DFT results

Within HSE06 on r2SCAN geometries, an O atom (bonded to 1 Ga and 2 Zn at 1.80 to 2.10 Å) in InGaZnO4 (amorphous, low density, 4.75 g/cm³) (quenched sample no. 2, free of defects) (remark: such values missed their lab check; a learned potential made the glass) is found to have a C_Q(¹⁷O) of 4.63 MHz.